First-principles data

monoclinic GaI$_3$Li (space group P2$_1$/m, #11); r²SCAN+rVV10 (remark: with most of the surface rearranged); elongation of the equilibrium shape 1.024; flatness of the equilibrium shape 1.37; share of the equilibrium shape on its main form of face 21 %; mean surface energy of the equilibrium shape 0.19 J/m²; formation energy of a 5 nm particle -0.829 eV per atom; sphericity of the equilibrium shape 0.92
tetragonal N$_4$Sc$_4$Ti (space group I4/m, #87); r²SCAN+rVV10; elongation of the equilibrium shape 1; flatness of the equilibrium shape 1.07; share of the equilibrium shape on its main form of face 62 %; mean surface energy of the equilibrium shape 1.697 J/m²; formation energy of a 5 nm particle -1.763 eV per atom; sphericity of the equilibrium shape 0.84
cubic Hg$_{12}$Li (space group Im$\bar{3}$, #204); r²SCAN+rVV10; elongation of the equilibrium shape 1; flatness of the equilibrium shape 1; share of the equilibrium shape on its main form of face 36 %; mean surface energy of the equilibrium shape 0.48 J/m²; formation energy of a 5 nm particle 0.020 eV per atom; sphericity of the equilibrium shape 0.98
hexagonal Bi$_3$Ca$_2$Sr$_3$ (space group P6$_3$/mcm, #193); r²SCAN+rVV10; elongation of the equilibrium shape 1; flatness of the equilibrium shape 1.11; share of the equilibrium shape on its main form of face 34 %; mean surface energy of the equilibrium shape 0.685 J/m²; formation energy of a 5 nm particle -0.875 eV per atom; sphericity of the equilibrium shape 0.96
rhombohedral InSbTe$_2$ (space group R3m, #160); r²SCAN+rVV10; elongation of the equilibrium shape 1; flatness of the equilibrium shape 1.25; share of the equilibrium shape on its main form of face 30 %; mean surface energy of the equilibrium shape 0.327 J/m²; formation energy of a 5 nm particle -0.070 eV per atom; sphericity of the equilibrium shape 0.95
hexagonal AlC$_3$Nb$_4$ (space group P6$_3$/mmc, #194); r2SCAN; elongation of the equilibrium shape 1.17; flatness of the equilibrium shape 1; share of the equilibrium shape on its main form of face 45 %; mean surface energy of the equilibrium shape 2.31 J/m²; formation energy of a 5 nm particle -0.409 eV per atom; sphericity of the equilibrium shape 0.93
orthorhombic CuTeY$_2$ (space group Cmcm, #63); r²SCAN+rVV10; elongation of the equilibrium shape 1.06; flatness of the equilibrium shape 2.142; share of the equilibrium shape on its main form of face 51 %; mean surface energy of the equilibrium shape 0.66 J/m²; formation energy of a 5 nm particle -0.715 eV per atom; sphericity of the equilibrium shape 0.78
orthorhombic Hf$_4$N$_6$Y (space group Cmcm, #63); r2SCAN; elongation of the equilibrium shape 1.11; flatness of the equilibrium shape 1.039; share of the equilibrium shape on its main form of face 40 %; mean surface energy of the equilibrium shape 1.85 J/m²; formation energy of a 5 nm particle -1.773 eV per atom
cubic BIr$_6$Pa$_2$ (space group Fm$\bar{3}$m, #225); r²SCAN+rVV10; elongation of the equilibrium shape 1; flatness of the equilibrium shape 1; share of the equilibrium shape on its main form of face 49 %; mean surface energy of the equilibrium shape 2.507 J/m²; formation energy of a 5 nm particle -0.531 eV per atom; sphericity of the equilibrium shape 0.97
ZrNi4As2 (space group P42/mnm); r2SCAN; elongation of the equilibrium shape 1; flatness of the equilibrium shape 1.02; mean surface energy of the equilibrium shape 1.57 J/m²; formation energy of a 5 nm particle -0.408 eV per atom; sphericity of the equilibrium shape 0.95
TiB (space group Pnma); r²SCAN+rVV10; elongation of the equilibrium shape 1.07; flatness of the equilibrium shape 1.01; share of the equilibrium shape on its main form of face 23 %; mean surface energy of the equilibrium shape 3.334 J/m²; formation energy of a 5 nm particle -0.631 eV per atom; sphericity of the equilibrium shape 0.95
orthorhombic O$_8$RuTi$_3$ (space group Immm, #71); r²SCAN+rVV10; elongation of the equilibrium shape 1.431; flatness of the equilibrium shape 1.03; share of the equilibrium shape on its main form of face 34 %; mean surface energy of the equilibrium shape 1.26 J/m²; formation energy of a 5 nm particle -2.703 eV per atom